First-principles data

HSE06+D3(BJ) predicts that In4AlGa3S4Se4 in Pm (remark: doubtful: it includes the strain energy of another functional's geometry) has a mixing energy relative to InGaSSe and InAlSSe in the Pm structure of -4.516 meV per atom.